Task: estimate the r2SCAN result for Si4TiW (F222).
Answer: G 134 GPa and E 322 GPa

Task: estimate the r2SCAN+U result for Nb2O9V4 (P-3c1).
Answer: G 85 GPa and E 221 GPa

Task: estimate the r2SCAN result for Pt3Rb2S4 (Fmmm).
Answer: G 10 GPa and E 28 GPa

Q: What does PBEsol give for TcRuSi (I4mm)?
A: The G is 153 GPa and the E is 392 GPa.

Q: What does r2SCAN give for NiGe2 (Fm-3m)?
A: The G is 36 GPa and the E is 99 GPa.

Task: estimate the r2SCAN+rVV10 result for BaGaN5P2 (P2_12_12_1).
Answer: G 77 GPa and E 201 GPa

Q: What does r2SCAN give for NTi3Zn (Pm-3m)?
A: The G is 100 GPa and the E is 251 GPa.

Q: What does r2SCAN give for selenious anhydride (SeO2) (P4_2/mbc)?
A: The G is 13 GPa and the E is 33 GPa.

Task: estimate the r2SCAN result for ordered W0.5Mo0.5O3 (R3).
Answer: G 26 GPa and E 63 GPa

Q: What does r2SCAN give for zirconium dodecaboride (ZrB12) (Fm-3m)?
A: The G is 218 GPa and the E is 502 GPa.

Task: estimate the r2SCAN result for ordered KGa0.5Al0.5Sn2 (Cc).
Answer: G 30 GPa and E 71 GPa

Task: estimate the r2SCAN+U result for gaudefroyite (B3CCa4Mn3O15).
Answer: G 64 GPa and E 161 GPa

Task: estimate the r2SCAN result for AlMg7O32Ti16 (P-43m).
Answer: G 72 GPa and E 191 GPa

Q: What does r2SCAN give for Al7Mg5O16 (P2/m)?
A: The G is 88 GPa and the E is 228 GPa.

Task: estimate the r2SCAN result for chromium tetraboride (CrB4) (Immm).
Answer: G 274 GPa and E 623 GPa

Q: What does r2SCAN give for Li2InAl (Pmma)?
A: The G is 34 GPa and the E is 82 GPa.